Computed values

At the PBEsol level, K2AlGaS4 [C2] shows an average K-site bond length (12 nearest neighbors) of 3.716 Å.